First-principles data

- tungsten disilicide (WSi₂) (I4/mmm), Sbᵢ migration: r2SCAN meta-GGA (remark: not checked against measurements; may not be converged with the cell's size) solution energy at the highest saddle point, relative to bulk Sb 12.01 eV
- tungsten (W) (Pm3̄n), Siᵢ migration: RPBE on r2SCAN geometries (remark: not checked against measurements) solution energy at the highest saddle point, relative to bulk Si 5.20 eV